First-principles data

Within r2SCAN+rVV10, a surface N atom (bonded to 4 Al; 2.4 Å below the surface's top heavy atom; one of 12 alike) of AlN(0001) slab with a mixed top termination of 75% Al–OH and 25% Al–H2O (remark: the slab has an unscreened polarization field; the surface is metastable, as it has a lower form) is found to have a distance from N to its nearest bonded Al neighbour of 1.86 angstrom and a longest N-Al bond distance of 1.90 angstrom.